first intermediate in the aqueous cleavage of the Ti-O bond of Ti(OH)3-OTi(OH)3 (a cluster model of TiO2) by acetic acid, 3 further explicit waters, etchant at 1 mol/L, a path on which the metal first binds the new group; at this point: with the bond whole and a new group other than water on the metal by ωB97M-V/SMD//B3LYP-D4 → Ti-O WBO (bond to leaving group) 1.01, IAO partial charge of the central Ti 1.47 e, intrinsic atomic orbital (IAO) charge of the departing oxygen -0.70 e